Simulation summary

At the DFT (r2SCAN) level, Nb₃Ge₂ (space group #127) (remark: metallic, and in good metals electrons carry most of the heat) shows an electronic thermal conductivity LσT at 300 K (Wiedemann–Franz) of 11 W/m-K, a bulk/shear modulus ratio of 1.93, a speed of sound (longitudinal) of 6.14 km/s, a shear wave velocity of 3.40 km/s, a mean sound velocity v_m of 3.79 km/s, a T_D of 441 K and an amorphous limit of the lattice thermal conductivity of 1.1 W/m-K. When Fe3Sn (P63/mmc) is measured, the saturation magnetisation is 1.48 T (300 K). At the DFT (r2SCAN) level, Fe3Sn (space group I4/mmm) shows a saturation magnetization of 1.65 T and a spin polarization P at the Fermi energy of -47 %.